DFT results

A (1 0 0)-oriented surface of ZnNi2Ca2 (No. 71) (4.1 Å thin film) was studied in HSE03 (remark: doubtful: it includes the strain energy of another functional's geometry), where its surface formation energy equals 0.84 J/m^2.
A (1 0 1)-oriented surface of GaFeHf4 (No. 124) (8.3 Å thin film) was studied in MS1 (remark: doubtful: it includes the strain energy of another functional's geometry), where its surface formation energy equals 1.98 J/m^2.